Computed values

unsupported (001) nanosheet comprising 6 cationic layers of m-ZrO2 (P21/c), bare 2×1 supercell of 54 Å² with 2 Sm substituting for Zr and 1 O vacancy, dopants in cation layer 2 from the surface / r²SCAN on r²SCAN+rVV10 geometries (remark: the same calculation in r2SCAN+rVV10 missed its lab check; includes a lasting rearrangement of the host; the doped film is only metastable with the dopants in the middle; includes a rearrangement of a face with the dopants in the middle) / E_seg (vs. film center, < 0 favorable) -0.535 eV per Sm